DFT results

DFT (PBE) predicts that the (100) face of IrRu₂ (space group Immm) (5.4 Å slab) has a WF of 4.76 eV.
DFT-LDA predicts that the (110) face of Heusler Ni₂MnGe (space group Fm3̄m) (4.1 Å slab) has a WF of 4.17 eV.
DFT (PBE) predicts that the (112̄0) face of InBNAs (space group R3m) (5.2 Å slab) has a WF of 4.67 eV.
DFT (PBEsol) predicts that the (11-20) surface of HfZrTi2N4 (space group R-3m) (6.3 Å film) has a WF of 3.14 eV.